DFT results

compound & symmetry & theory & formation energy [eV/atom] \\
\hline
CaAl$_2$Se$_2$S$_2$ & Cccm & r²SCAN+rVV10 & -1.5 \\